rev-vdW-DF2 gives the (001) surface plane of monoclinic Ta<sub>10</sub>Nb in C2/m, monoclinic (film thickness 21.3 Å) (remark: doubtful: it includes the strain energy of another functional's geometry) a surface energy of 3.0 J/m².
PBEsol gives the (010) surface of Ga5PAs3Sb in Imm2 (4.0 Å film) a surface energy of 0.6 J/m².